Task: estimate the PBEsol result for B2 MgLi (Pm-3m) (remark: doubtful: the cell and its end members may not have kept one structure).
Answer: ΔH_mix from the Im-3m end members Li and Mg -73.24 meV atom⁻¹